r²SCAN gives the (112̄0) facet of MnCo [P6̄m2, No. 187] (7.3 Å thick film) (remark: doubtful) a work function of 3.99 eV.
GGA-PBEsol gives the (010) facet of FeCoB [Ima2, No. 46] (7.5 Å thick film) a surface energy of 3.55 J/m2.